First-principles data

pyrite-type N$_2$Si (001) surface, 4.4 Å thick film
functional: DFT-PBEsol
optical absorption of the free-standing film at λ = 589 nm: 0.000 %
optical absorption of the free-standing film at λ = 193 nm: 10.31 %